FeBr2, sheet by GGA-PBE → electron work function 5.1 eV
NbSSe, freestanding sheet, in-plane uniaxial ε = -1.5%, ⊥ shortest lattice translation by r²SCAN (remark: doubtful) → electron work function 5.8 eV
MoReS4, freestanding sheet, in-plane ε_xx = ε_yy = -1.5% by LDA → electron work function 4.7 eV
TiTaS2Te2, sheet, +2% biaxial strain in its plane by r²SCAN → electron work function 4.8 eV
ZrPbPBr, freestanding sheet, in-plane ε_xx = ε_yy = +2.4% by GGA-PBEsol → electron work function 4.3 eV
HfNbSe4, sheet, +1% uniaxial strain in its plane, at right angles to a shortest lattice vector, other dimensions held by PBEsol+SOC → electron work function 5.0 eV
Sn2Cd2S3Te, freestanding sheet, lattice fixed to that of Sn2Ge2S3Te by LDA (remark: doubtful) → electron work function 4.7 eV
GeSc2S2Te2, freestanding sheet, in-plane ε_xx = ε_yy = +1% by GGA-PBEsol (remark: doubtful) → electron work function 5.4 eV